DFT results

r²SCAN+rVV10 run on LaNb7O12 in P21/c, (010) surface finished: surface energy = 1.60 J/m2